Computed values

DFT-PBEsol predicts that a neutral titanium-on-niobium antisite (site 3 of 3) in Nb3TiC2Sn2 (P3m1, no. 156) (32 atoms per supercell, pure elements as reference) has an E_f of -0.5 eV.
DFT-r2SCAN gives a cobalt-on-copper substitution in ZrCuNaS3 (Cmcm, no. 63) (substitution level 1/6) a substitution energy E_sub of 0.2 eV.
DFT-r2SCAN gives a neutral Ar interstitial in Sr2HgGe (Fm-3m) (32-atom cell, from the pure elements) (remark: doubtful) an E_f of 3.9 eV.
DFT-r2SCAN gives Ni3Te2Se4 (C2/m) a closest atom–atom distance of 2.402 Å.
DFT-HSE06 gives a thin film exposing the (11-20) face of MoBaF6 (thickness: approx. 11 Å, indexing: ordered cell, substitution: Cl for outermost F) a magnetic moment of 0.2 μB per atom.
DFT-r2SCAN gives a gallium-on-cadmium substitution (site 3 of 3) in Cd6MgTe7 (Cm, no. 8) (substitution level 1/12) a cell length a of 8.012 Å, a b of 32.34 Å, a c-axis length of 4.645 Å, a ⟨d⟩ from the doped site to its 4 NNs of 2.798 Å and a relative change in mean atomic volume of -0.037 %.
DFT-r2SCAN gives the (10-10) surface of Cd2ZnS3 (P63mc) (10.4 Å film) an ionisation energy of 6.1 eV.
vdW-DF2 gives FeMn3Hf2 (10-10) (P6_3/mmc, no. 194) (4.2 Å slab) a magnetic moment of 1.7 μB per atom.
DFT-r2SCAN predicts that a neutral Mo-on-V antisite in VMo3Ga2C2 (P3m1) (32-atom cell) has a mean density of states in a window of roughly ±0.4 eV centred on EF of 0.565 states/eV per atom.
DFT-r2SCAN predicts that a thin film exposing the (100) face of TaAsO5 (thickness: approx. 10 Å, indexing: ordered cell, substitution: Se for outermost O) has an ionisation energy of 5.7 eV.
PET-OMat-S (machine-learned potential) predicts that a neutral rhodium-on-vanadium antisite in Rh5VMg2B2 (P4/mbm, no. 127) (40 atoms per supercell, pure elements as reference) has an E_f of 1.0 eV.
r2SCAN+SOC predicts that Sn3InTi12 (Pmmm, no. 47) has a mean density of states in a window of roughly ±0.4 eV centred on EF of 1.413 states/eV per atom.
DFT-HSE06 predicts that Fe2Sr2BaO6 (I4/mmm, no. 139) (remark: not the ground state) has a magnetic moment of 0.9 μB per atom.
DFT (LDA) predicts that a titanium-on-ruthenium substitution in Al2Ru (Fddd, no. 70) (substitution level 1/8) has a computed ε(lowest unoccupied) − ε(highest occupied) of 0.000 eV.
r2SCAN+D3(BJ) predicts that a neutral carbon interstitial defect in BiCu7O12 (Im-3, no. 204) (40-atom host supercell) has a mean density of states in a window of roughly ±0.4 eV centred on EF of 0.357 states/eV per atom.
DFT-HSE06 gives a neutral phosphorus-on-gallium antisite (site 2 of 4) in Al4Ga4P5As3 (Pmm2, no. 25) (32 atoms per supercell, pure elements as reference) (remark: doubtful: it includes the strain energy of another functional's geometry) an E_f of 3.1 eV.
r2SCAN+SOC gives a sulfur-on-selenium substitution (site 2 of 2) in InY4Se3 (I4/mmm, no. 139) (substitution level 1/15) a mean density of states in a window of roughly ±0.4 eV centred on EF of 0.298 states/eV per atom.
SCAN+rVV10 predicts that BiSnPd12As2 (P2/m, no. 10) (remark: doubtful: it includes the strain energy of another functional's geometry) has an E_mix (ref. Pd6BiAs and Pd6SnAs, both R-3m) of 5.031 meV atom⁻¹.
r2SCAN+D3(BJ)-ATM predicts that CuCaO2 (Cmmm, no. 65) has a computed band gap of 0.0 eV. In the lab, CuCaO2 (P4/mmm) shows a band gap of 1.5 eV.
vdW-DF3-opt1 predicts that Al2AuTi3 (110) (P4/mmm, no. 123) (6.0 Å slab) (remark: doubtful: it includes the strain energy of another functional's geometry) has a surface energy of 1.9 J/m^2.
DFT-r2SCAN predicts that a magnesium-on-molybdenum substitution (6-fold site) in Mo3B2 (P4/mbm, no. 127) (x_Mg = 8.33%) has a mean density of states in a window of roughly ±0.4 eV centred on EF of 0.438 states/eV per atom.
PET-OMAD-S (machine-learned potential) gives the (100) surface of CaInAs (P4/nmm) (12.5 Å film) a surface energy of 0.7 J/m^2.
TM gives a chlorine-on-oxygen substitution (next to 1 Sc and 2 V) in V3Sc2O8 (C2/m, no. 12) (substitution level 1/16) a mean density of states in a window of roughly ±0.4 eV centred on EF of 0.308 states/eV per atom, a spin polarisation in the vicinity of the Fermi level of 91.03 %, a total magnetic moment per cell of 11 μ_B and a largest single-site spin moment (m_max) of 1.734 μ_B.
DFT (LDA) predicts that yttrium zirconate (010) (C2/m, no. 12) (9.4 Å slab) has an ionisation energy of 6.1 eV.